{"formula": "C16H16BrNO5", "sg": "#4", "xc": "r²SCAN+rVV10", "electron effective mass [m_e]": 18.00}